At the GGA-PBE level, fcc nickel shows a largest local moment of 0.68 Bohr magnetons, a saturation magnetization of 0.69 T, an absolute value of the spin polarization at E_F of 80 % and a FM stabilisation energy against the most favourable competing order of 46 meV per magnetic atom. Experimentally, it has an ordered moment of 0.6 μB (fcc, for Ni, 0 K, neutron diffraction) and a saturation magnetisation of 0.641 T (0 K).
At the r²SCAN+U level, Ag3Cu3Mn2O10 in P-1 shows a largest local moment of 2.66 Bohr magnetons, a saturation magnetization of 0.00 T and a FM stabilisation energy against the most favourable competing order of -38 meV per magnetic atom.
According to r²SCAN, MgFeP in P-62m has a largest local moment of 2.51 Bohr magnetons, a saturation magnetization of 0.00 T and a FM stabilisation energy against the most favourable competing order of -53 meV per magnetic atom.
At the r²SCAN level, Cu2OF2 in Fddd shows a largest local moment of 0.67 Bohr magnetons, a saturation magnetization of 0.00 T and a FM stabilisation energy against the most favourable competing order of -18.5 meV per magnetic atom.
At the r²SCAN level, Cs2ZnMnF6 in Fm-3m shows a largest local moment of 4.30 Bohr magnetons, a saturation magnetization of 0.00 T and a FM stabilisation energy against the most favourable competing order of -3 meV per magnetic atom.
According to r²SCAN, Re2CuSnSb4 in I-42m has a largest local moment of 0.30 Bohr magnetons, a saturation magnetization of 0.00 T, an absolute value of the spin polarization at E_F of 0.0 % and a FM stabilisation energy against the most favourable competing order of -1 meV per magnetic atom.
According to r²SCAN+U, Fe3VO6 in R3 has a largest local moment of 3.90 Bohr magnetons, a saturation magnetization of 0.34 T and a FM stabilisation energy against the most favourable competing order of -212 meV per magnetic atom.
According to PBE+U, Ra3Fe4CrO12 in C2 has a largest local moment of 3.54 Bohr magnetons, a saturation magnetization of 0.00 T and a FM stabilisation energy against the most favourable competing order of -378 meV per magnetic atom.
At the r²SCAN level, KNiP3O9 in R3 (remark: the magnetic order is undecided) shows a largest local moment of 1.71 Bohr magnetons, a saturation magnetization of 0.11 T and a FM stabilisation energy against the most favourable competing order of 0.0 meV per magnetic atom.
At the r²SCAN level, Na2MnAlH6 in Fm-3m (remark: the magnetic order is undecided) shows a largest local moment of 3.36 Bohr magnetons, a saturation magnetization of 0.50 T, an absolute value of the spin polarization at E_F of 85 % and a FM stabilisation energy against the most favourable competing order of 3 meV per magnetic atom.
According to r²SCAN+U, Li2VF4 in Imma has a largest local moment of 2.23 Bohr magnetons, a saturation magnetization of 0.00 T and a FM stabilisation energy against the most favourable competing order of -55.4 meV per magnetic atom.
According to r²SCAN, AcMnSiF in P4/nmm has a largest local moment of 3.73 Bohr magnetons, a saturation magnetization of 0.00 T and an absolute value of the spin polarization at E_F of 0.0 %.